Calculated properties

SrCaMgGa7 [P-4m2]
functional: r2SCAN
a: 4.344 angstrom
c-axis lattice parameter: 22.02 angstrom
ρ_calc: 5.116 g/cm^3
mean nearest-neighbour distance: 2.711 angstrom

V4Pd5Pt3 [C2], biaxially strained by +1.5% in the (001) plane
functional: r2SCAN
a: 9.150 angstrom
b lattice parameter: 8.453 angstrom
c-axis lattice parameter: 4.594 angstrom
ρ_calc: 12.65 g/cm^3
mean nearest-neighbour distance: 2.656 angstrom
distance from vanadium to the closest atom in its first coordination shell: 2.641 angstrom